| formula | symmetry | case | functional | remark | result |
|---|---|---|---|---|---|
| the reaction Rh(cod)(Cp)* → Rh(cyclo[CCHCHCHCH])(cod)* + H* on Rh(100) | - | cod: 1,5-cyclooctadiene | optB88-vdW//rev-vdW-DF2 | this method puts whole depositions too far uphill; an adsorbate's ring lies on the surface, and has nearly left its metal | reaction energy (each species adsorbed separately) -2.16 eV |
| a-SiO2 at a surface coverage of 4.1 OH/nm² | - | reaction O-H* + O-Al(NMe2)2* → (O)2Al(NMe2)* + HNMe2 (later ligand exchange; following O-H* + Al(NMe2)3 → O-Al(NMe2)2* + HNMe2; the grafted Al is bonded to one O and one OH of the surface), slab area 1.45 nm² per cell | rev-vdW-DF2//r2SCAN+rVV10 | not checked against measurements; may be largely strain; one patch of a glass that a learned potential made | reaction energy (to the separated products) 1.20 eV; reaction energy (to the adsorbed products, before desorption) -0.49 eV; desorption energy of the gaseous product 1.69 eV |
| LiF | Fm-3m | under [111] uniaxial tensile stress | r²SCAN | past the first instability in r2SCAN | shortest Li-F distance (among the unstrained crystal's neighbours, at the highest stress) 2.4 Å; longest Li-F distance (among the unstrained crystal's neighbours, at the highest stress) 2.40 Å |
| Ru(0001) with 1 ML of H in fcc sites | - | C atom (in C8H23N2Si; bonded to 2 H, N and C; C-N 1.50 Å, C-C 1.51 Å; one of 2 alike) of reacted SiH2(NEt2)2 (turned into C8H23N2Si (with H from the slab, on Ru)), areal coverage of 0.63 per square nanometer | r2SCAN on r2SCAN+rVV10 geometries | other products may be lower | Bader charge of C (ground state) 0.26 e; Bader charge of C (with the core hole, counting its charge) -0.79 e; adsorbate's gain of Bader electrons with the core hole (which overstates the charge transfer) 0.44; range of the initial-state C 1s shifts over the like atoms (highest less lowest) 0.18 eV |
| amorphous In-Zn oxide (In:Zn = 5:1) | - | In atom (bonded to 6 O; 2.65 Å from the defect) (the lower in coupling of 2 such) at interstitial H (charge -1; as a hydroxyl; nearest metals Zn at 2.4 Å, In at 2.6 Å, In at 2.6 Å, In at 2.7 Å and In at 2.9 Å) | HSE06 on r2SCAN geometries | such values missed their lab check, which had only other elements; a learned potential made the glass; metals trap two of the electrons, and in HSE06 such forms are almost never as stable as charge +1; includes a lasting rearrangement of the glass | quadrupole coupling C_Q of ¹¹⁵In -220 MHz |
| ruthenium at the coincidence-lattice interface of molybdenum (110) with the nitrogen-terminated (0001) face of WC-type TaN | - | Γ = 1/1.05 atoms/nm², 15:14 interface supercell, twisted by 0.4°, TaN lattice strained 1.4% and -0.7% | r²SCAN | this method missed its lab check; an idealized interface, with no sites tried inside the TaN; the fracture surfaces are metastable | Rice-Wang change in the work of separation per solute atom (negative if embrittling) (solute on the TaN fracture surface) 0.88 eV; change in the work of separation per area (solute on the TaN fracture surface) 0.13 J/m² |
| inward diffusion of N at the ferromagnetic Co(0001) surface | - | the most weakly bound atom of an adsorbed layer of 4.2 N atoms/nm² (2 per cell), with the others left on the surface, from its most stable site on the surface to that up to 2.15 Å deep | RPBE on rescaled rev-vdW-DF2 geometries | not checked against measurements; a lower route may have been missed | overall barrier (without zero-point energy) 1.39 eV |
| gaseous Ru(acac)2(cod) | - | name: bis(acetylacetonato)(1,5-cyclooctadiene)ruthenium | binary-encounter-Bethe (BEB) theory on Hartree-Fock orbitals with an ωB97M-V threshold | not checked against measurements | total electron-impact ionization cross section at 50 eV 48.5 Å²; total electron-impact ionization cross section at 70 eV 52.3 Å²; total electron-impact ionization cross section at 100 eV 51.8 Å²; total electron-impact ionization cross section at 200 eV 42.1 Å²; total electron-impact ionization cross section at 500 eV 25.2 Å²; total electron-impact ionization cross section at 1000 eV 15.4 Å² |